{"formula": "tetragonal RbLi2AcF6", "sg": "P4/mmm, #123", "xc": "DFT (r2SCAN)", "cell volume per atom [Å^3/atom]": 12}